DFT results

Formula  Space group  Method  Static k value
BaB2SiO6  R-3  DFT (PBEsol)  9.8
Rb2LiYF6  Fm-3m  r2SCAN meta-GGA  8.5